| Crystal | System | Theory | Mean bond distance of the stretching bonds [angstrom] |
|---|---|---|---|
| α-cristobalite SiO2(101) with a single-silanol density of 4.9 nm⁻² | band of the O-C stretch of CH3 bonded to O (the 2nd highest in wavenumber of 3 such; one mode per cell) at the reacting site before the step O-Hf(OMe)3* → O-HfH(OMe)2* + H2C=O (earlier: Hf(OMe)4 monomer binds at O-H and loses OMe as MeOH), lateral cell size 1.6 nm² | DFT (PBEsol) | 1.413 |